First-principles data

| Formula | Symmetry | System | Theory | Remark | Result | measured |
|---|---|---|---|---|---|---|
| MgGaAlO4 | Imma, orthorhombic | keeping the MgInAlO4 lattice | hybrid DFT (HSE06) | - | average nearest-neighbor distance 2.002 Å; mean bond length between the Ga site and its 6 nearest neighbours 2.050 Å | - |
| LuAlCl6 | C2, monoclinic | - | HSE06+D3 | - | mean bond length between the Lu site and its 6 nearest neighbours 2.594 Å | - |
| Nb4W2Mo3 | P-3m1, trigonal | - | hybrid DFT (HSE06) | - | near-Fermi-level density of states (DOS, window half-width ≈ 0.2 eV) 0.456 states/eV per atom | - |
| BiSbSTe2 | Cm | +2% uniaxial strain along [010] | r2SCAN+D3(BJ) | - | lowest zone-centre optic mode frequency (negative when imaginary) -50.12 1/cm | - |
| SnS2 | Pna2_1, orthorhombic | - | DFT (r2SCAN) | - | atomic volume 28.5 Å³/atom | - |
| LiGaSe2 | P-4m2, tetragonal | - | DFT (r2SCAN) | - | density ρ 4.230 g/cc; average nearest-neighbor distance 2.448 Å; a 3.907 Å; lattice constant c 6.034 Å; mean bond length between the Li site and its 4 nearest neighbours 2.510 Å | LiGaSe2 (Pna21): density 4.24 g/cm³ (single crystal, calculated from X-ray cell) |
| MgCd2Se3 | P3m1, trigonal | - | r2SCAN+D3(BJ)-ATM | - | formation enthalpy -0.98 eV per atom | - |
| Ba3SrSi2S8 | C2, monoclinic | - | DFT (PBEsol) | - | bulk elastic modulus 35 GPa | - |
| K2Li4PSb | Pmm2, orthorhombic | - | DFT (PBEsol) | doubtful | low-frequency dielectric constant 11.8 | - |
| Y3Pt2Zn | P4/mmm, tetragonal | - | DFT (PBEsol) | - | atomic volume 20.9 Å³/atom | - |
| SiC | Imm2 | +0.75% biaxial strain in the (010) plane | CHGNet 0.3.0 (machine-learned potential) | - | energy difference ΔE with respect to the unstrained lattice 1.362 meV/atom; average in-plane stress (tensile positive) 2.894 GPa | - |
| Hg3As2I2 | C2/m, monoclinic | - | vdW-DF2 | - | lowest zone-centre optic mode frequency (negative when imaginary) 20.20 1/cm | - |
| PdSb2 | Fm-3m | - | DFT (r2SCAN) | - | density ρ 8.114 g/cc; average nearest-neighbor distance 2.854 Å; a 6.592 Å; mean bond length between the Pd site and its 8 nearest neighbours 2.854 Å | PdSb2 (pyrite, Pa-3): density 8.625 g/cm³ (298 K) |
| RhAl3 | Pm-3n, cubic | - | SOGGA11 | - | formation enthalpy -0.62 eV per atom | - |
| BaSrAl4S4Se4 | C222, orthorhombic | external pressure of 4 GPa | PBEsol+D3 | - | atomic volume 22.9 Å³/atom | - |
| Au3ZnGa2 | P4/mmm, tetragonal | keeping the Ir3ZnGa2 lattice | r2SCAN+SOC | - | near-Fermi-level density of states (DOS, window half-width ≈ 0.2 eV) 0.187 states/eV per atom | - |
| MoZr2N | Immm | - | DFT (r2SCAN) | - | atomic volume 16.7 Å³/atom | - |
| TaMoRuPt | Pmmm | - | PET-MAD-S 1.6 (machine-learned potential) | without LO-TO splitting | highest-frequency Γ mode without LO–TO splitting 216 1/cm | - |
| Mn2Ru4Al3In3 | I4/mmm, tetragonal | - | DFT (r2SCAN) | without LO-TO splitting | highest-frequency Γ mode without LO–TO splitting 316 1/cm | - |
| Nb2CN | I4_1/amd, tetragonal | - | DFT (PBEsol) | - | calculated energy gap 0.00 eV | - |
| AgCuSc2Se4 | I-42m, tetragonal | - | PET-MAD-S 1.6+D3(BJ) (machine-learned potential) | - | Hill shear modulus 8.65 GPa; VRH Young's modulus 24.76 GPa; elastic tensor component C11 69.02 GPa; elastic tensor component C12 60.24 GPa; elastic tensor component C13 53.74 GPa; elastic tensor component C33 64.52 GPa | - |
| CsK2Bi | Fm-3m, cubic | - | SCAN | - | calculated energy gap 0.82 eV | - |
| KNaTa2O6 | Fm-3m, cubic | - | MACE-MPA-0 (machine-learned potential) | without LO-TO splitting | highest-frequency Γ mode without LO–TO splitting 913 1/cm | - |
| LiInTe2 | P-3m1, trigonal | external pressure of 2 GPa | DFT (r2SCAN) | without LO-TO splitting | highest-frequency Γ mode without LO–TO splitting 261 1/cm | - |
| HfTaNi2Ge4 | P4mm, tetragonal | - | r2SCAN+rVV10 | doubtful: the cells may be in different spin or electronic states, so their differences needn't come from the stated change | near-Fermi-level density of states (DOS, window half-width ≈ 0.2 eV) 0.759 states/eV per atom | - |
| PbCdSTe | R3m | - | BEEF-vdW | - | orientationally averaged effective hole mass (harmonic average) 0.610 m₀ | - |
| Sb5AlN3P3 | P3m1, trigonal | - | LAK | - | calculated E_g^dir 0.544 eV | - |
| YScGa2 | Amm2 | - | DFT (r2SCAN) | - | density ρ 5.163 g/cc; average nearest-neighbor distance 2.756 Å; a 3.978 Å; lattice parameter b 4.191 Å; lattice constant c 10.54 Å; mean bond length between the Ga site and its 9 nearest neighbours 2.905 Å | - |
| half-Heusler MgAuSn | - | - | DFT (r2SCAN) | - | near-Fermi-level density of states (DOS, window half-width ≈ 0.2 eV) 0.336 states/eV per atom; average v_F 10.36 10⁵ m/s | - |
| Mg2Sc2Cu3 | R-3m | - | DFT (PBEsol) | - | bulk elastic modulus 71 GPa | - |
| ScGaAlN3 | Imm2 | - | DFT (r2SCAN) | - | atomic volume 9.7 Å³/atom | - |
| Pd2Cu2Sn | I4mm, tetragonal | - | hybrid DFT (HSE06) | - | lowest zone-centre optic mode frequency (negative when imaginary) 81.74 1/cm | - |